| compound | space group | case | method | result |
|---|---|---|---|---|
| CoTeS2 | R-3m | P substituting for S, 12.5% P | PBEsol+DMFT | largest long-lived d-shell local moment in the paramagnetic state 0.093 μB; maximum short-time (τ = 0) d-shell moment 1.302 μB |
| IrFe3 | P4/mmm, #123 | Pt replacing Ir (PtIr), 1-in-8 replacement | PBEsol+DMFT | largest long-lived d-shell local moment in the paramagnetic state 2.427 μB; maximum short-time (τ = 0) d-shell moment 2.696 μB |
| β-TiAl2O5 | Cmcm, #63 | Ni replacing Al (NiAl), 25% Ni doping | PBEsol+DMFT | largest long-lived d-shell local moment in the paramagnetic state 0.993 μB; maximum short-time (τ = 0) d-shell moment 1.381 μB |
| Zr3Fe | P4/mmm | (110) surface, 4.5 Å film | PBEsol+DMFT | largest long-lived d-shell local moment in the paramagnetic state 0.329 μB; maximum short-time (τ = 0) d-shell moment 1.789 μB; QP mass enhancement 1.154 |
| SrLaCo | Cmcm | (100) surface, 3.9 Å film | PBEsol+DMFT | largest long-lived d-shell local moment in the paramagnetic state 0.210 μB; maximum short-time (τ = 0) d-shell moment 1.393 μB |
| SnNi2Sb | P-6m2, #187 | - | PBEsol+DMFT | largest long-lived d-shell local moment in the paramagnetic state 0.065 μB; maximum short-time (τ = 0) d-shell moment 0.965 μB; QP mass enhancement 1.226 |
| L21 FeCo2Si | - | Ge replacing Fe (GeFe), 1-in-8 replacement | PBEsol+DMFT | largest long-lived d-shell local moment in the paramagnetic state 2.472 μB; maximum short-time (τ = 0) d-shell moment 2.686 μB |
| CuRbCl3 | I4/mmm, #139 | - | PBEsol+DMFT | largest long-lived d-shell local moment in the paramagnetic state 0.031 μB; maximum short-time (τ = 0) d-shell moment 0.855 μB |